Simulation summary

bromellite (BeO), antimony at the beryllium position, in the q = +1 charge state by HSE06 (partly with r²SCAN force constants) + T-matrix (remark: not checked against measurements; the defect's scattering is probably a little low; a charged defect's resonance can depend on the cell's size) => minimum resonant phonon-scattering frequency, sharp or broad, from the phase shifts δ(ω) 1.9 THz
α-Ga2O3 (R-3c), interstitial Si, charge +4 by r²SCAN + T-matrix (remark: not checked against measurements; the defect's scattering is probably a little low; a charged defect's resonance can depend on the cell's size) => minimum resonant phonon-scattering frequency, sharp or broad, from the phase shifts δ(ω) 3.2 THz
diamond cubic Si, substitutional chlorine dopant, q = +2, spin S = 1/2 by r²SCAN + T-matrix (remark: not checked against measurements; leaves out scattering by the defect's spin or reorientation; rough, as an atom is too loosely held to be harmonic; its structure depends on the supercell's size) => minimum resonant phonon-scattering frequency, sharp or broad, from the phase shifts δ(ω) 1.3 THz
wurtzite AlN, carbon interstitial, in the q = -2 charge state by HSE06 (partly with r²SCAN force constants) + T-matrix (remark: not checked against measurements; the defect's scattering is probably a little low; a charged defect's resonance can depend on the cell's size; from a small supercell, whose images affect the defect strongly) => minimum resonant phonon-scattering frequency, sharp or broad, from the phase shifts δ(ω) 5.7 THz
diamond (C), substitutional nickel dopant, q = +1, spin S = 1/2 by r²SCAN + T-matrix (remark: not checked against measurements; leaves out scattering by the defect's spin or reorientation; rough, as its spin state depends on the k-points; rough, as a distortion around the defect is nearly unstable) => minimum resonant phonon-scattering frequency, sharp or broad, from the phase shifts δ(ω) 2.8 THz
monoclinic HfO2 (P21/c, no. 14), arsenic interstitial, in the q = +3 charge state by PBEsol (partly with r²SCAN force constants) + T-matrix (remark: not checked against measurements; the defect's scattering is probably a little low; a charged defect's resonance can depend on the cell's size; the host's anharmonic force constants fit less well than usual) => minimum resonant phonon-scattering frequency, sharp or broad, from the phase shifts δ(ω) 3.0 THz
zinc-blende InP (F-43m), B on P's site, charge -2 by PBEsol (partly with r²SCAN force constants) + T-matrix (remark: not checked against measurements; the defect's scattering is probably a little low; a charged defect's resonance can depend on the cell's size) => minimum resonant phonon-scattering frequency, sharp or broad, from the phase shifts δ(ω) 2.7 THz
cubic BN, chlorine at the nitrogen position, charge state q = 0 by PBEsol (partly with r²SCAN force constants) + T-matrix (remark: not checked against measurements; from a small supercell, whose images affect the defect strongly) => minimum resonant phonon-scattering frequency, sharp or broad, from the phase shifts δ(ω) 10 THz